Formula	Symmetry	Functional	Polycrystalline longitudinal elastic wave velocity vl [km s⁻¹]	Aggregate shear-wave velocity VS [km s⁻¹]	Debye temperature from elastic wave velocities [K]	observed
AlNi5	Pmmn	DFT-PBEsol	6.372	3.346	505.4	-
Al4MgO8Zn	Amm2	DFT-PBEsol	8.771	4.700	761.9	-
NiCuAl2	Fm-3m	PET-OMat-S (machine-learned potential)	6.075	3.106	446.2	-
Co2IrW	Cmcm	DFT-PBEsol	5.723	3.128	450.2	-
GePdSiTi2	Pmc21	DFT-PBEsol	6.499	3.710	498.4	-
AlCrFeW	F-43m	PET-OMat-S (machine-learned potential)	5.913	3.264	460.4	-
Al4AsIn2PSb4	Cm	SevenNet-0 (machine-learned potential)	4.008	1.958	212.7	-
IrNbTiV	F-43m	MACE-MPA-0 (machine-learned potential)	5.519	2.353	319.8	-
rock-salt BaO	Fm-3m	DFT (LDA)	4.686	2.502	306.0	longitudinal speed of sound = 4.523 km/s (rock salt, 298 K, adiabatic, Hill average of single-crystal constants, ultrasonic pulse), transverse speed of sound = 2.43 km/s (rock salt, 298 K, adiabatic, Hill average of single-crystal constants, ultrasonic pulse), Debye temperature = 290.9 K (rock salt, 298 K, from elastic constants, Hill average of single-crystal elastic constants, ultrasonic pulse)
Ba3F8Ra	Pm-3m	HISS	4.176	2.196	268.3	-
Ca2Y4AlGaO2	I4/mmm	DFT-PBEsol	5.863	3.557	428.0	-
As2Rh2SeTe	P21	DFT-PBEsol	5.479	3.135	392.8	-
CoCu2Ni	P3m1	DFT-PBEsol	5.636	2.874	433.1	-
B8CrNb	C2/m	DFT-PBEsol	10.90	6.820	1111	-
HfO4V	P2/c	DFT-PBEsol	6.843	3.562	548.3	-
As3Fe2Zr4	Amm2	DFT-r2SCAN	5.645	3.191	408.3	-